First-principles data

| compound | case | method | remark | result |
|---|---|---|---|---|
| bare Ru(0001) | reaction HfCp(NMe2)3 → Hf(C5H5)(NMe2)2* + NMe2* (HfCp(NMe2)3 = (cyclopentadienyl)tris(dimethylamido)hafnium) at a full inhibitor layer of acetic acid (bound by AcOH → C2H3O2* + ½ H2; 7.6 per nm²), 1.57 nm² cell | optB88-vdW//r2SCAN+rVV10 | not checked against measurements; a structure isn't fully relaxed; a surface atom is drawn up, over an unknown barrier; from a constrained structure, not a true saddle | transition-state energy referenced to the reactants at infinite separation 6.28 eV; activation barrier from the adsorbed state 7.06 eV; ETS(inhibited) − ETS(uninhibited), each at its best site 7.99 eV |
| bare Co(0001) | reaction [C6H5N]H* + Ru(EtCp)2 → [C6H5N]Ru(EtCp)* + EtCpH (Ru(EtCp)2 = bis(ethylcyclopentadienyl)ruthenium) at a full inhibitor layer of aniline (bound by aniline → C6H6N* + ½ H2; 2.0 per nm²), less one molecule per cell,, 1.47 nm² cell | rev-vdW-DF2//r2SCAN+rVV10 | not checked against measurements | transition-state energy referenced to the reactants at infinite separation 1.43 eV; activation barrier from the adsorbed state 2.30 eV; reaction energy to the adsorbed products, relative to the separated reactants 0.85 eV; ΔE, separated reactants → separated products -0.44 eV |
| NH₂/NH-terminated amorphous Si₃N₄ (4.3 NH₂/nm², 4.3 NH/nm²) | reaction [C5H7O2]* + Ru(dmpd)2 → dmpd* + [C5H7O2]Ru(dmpd) (Ru(dmpd)2 = bis(2,4-dimethylpentadienyl)ruthenium) at a full inhibitor layer of acetylacetone (enol) (bound by Hacac + NH2* → C5H7O2* + NH3; 3.4 per nm²), simulation cell cross-section 1.16 nm² | HSE06-D3(BJ)//r2SCAN+rVV10 | not checked against measurements; from a constrained structure, not a true saddle; its edge-sharing tetrahedra may be unusually reactive; one patch of a glass that a learned potential made; the slab has a lower form | transition-state energy referenced to the reactants at infinite separation 7.47 eV; activation barrier from the adsorbed state 8.19 eV |
| clean W(110) | reaction Ru(tmm)(CO)3 → C7H5O3Ru* + H* (by C-H scission; Ru(tmm)(CO)3 = tricarbonyl(trimethylenemethane)ruthenium) at a full inhibitor layer of 3-hexyne (bound by hexyne → C6H9* + ½ H2; 3.4 per nm²), simulation cell cross-section 1.48 nm² | rev-vdW-DF2//r2SCAN+rVV10 | not checked against measurements; the top may be a constrained point on the way into the layer | transition-state energy referenced to the reactants at infinite separation 2.87 eV; activation barrier from the adsorbed state 3.28 eV; ETS(inhibited) − ETS(uninhibited), each at its best site 7.87 eV |